First-principles data

Co3Pd (space group P4/mmm), neutral interstitial B atom, periodic cell with 32 atoms by r²SCAN+rVV10 => density of states within about 0.4 eV of the Fermi level 0.844 states/eV per atom, spin polarisation near the Fermi level -68.27 %, largest spin moment on one atom 2.080 μB
HfInSe2(11-20) surface (space group R3m), 7.2 Å thick by HSE06 => density of states within about 0.2 eV of the Fermi level 0.347 states/eV per atom
Cu2NiSnO4 (space group P2/m) by revTPSS => largest spin moment on one atom 1.577 μB
NbMoSn2S8 (space group Pmm2), Ti substitutional on Sn (site 2 of 2), on 1 of 4 sublattice sites by BEEF-vdW => substitution energy -3.0 eV
GaSc2N3 (space group Imm2) by SOGGA11 => mean electron mass 0.78 electron masses
Ta3W3Mo (space group Cm), neutral vacancy on the Ta sublattice (site 1 of 3), periodic cell with 28 atoms by r2SCAN (remark: doubtful: the result may have an error that comes from the set-up or the analysis) => mean outward shift of the defect site's first shell of neighbours -0.021 Å
LaYPS (space group R3m) by r²SCAN+SOC => density of states within about 0.4 eV of the Fermi level 0.347 states/eV per atom
Ge3PO4F3 (space group P1) by LDA (remark: doubtful: it includes the strain energy of another functional's geometry) => energy of formation -2.1 eV per atom
L21 ZrAu2In, neutral interstitial H atom, periodic cell with 32 atoms by HSE06 => density of states within about 0.4 eV of the Fermi level 0.292 states/eV per atom
Hf3RhPd2Al3(10-10) surface (space group P-62m), 6.2 Å thick by mBEEF => theoretical band gap 0.0 eV
tavorite-type FeSO4F (space group C2/c), Br substitutional on O (site 1 of 2), on 1 of 16 sublattice sites by MGGAC (remark: not the ground state) => net spin moment of the cell 19 μB, largest spin moment on one atom 4.220 μB
Sc4Ru3Ga (space group R-3m), neutral vacancy on the Ru sublattice (8-fold site), relative to the pure elements, supercell of 32 atoms by r²SCAN-L (remark: doubtful: it includes the strain energy of another functional's geometry) => defect formation energy 1.6 eV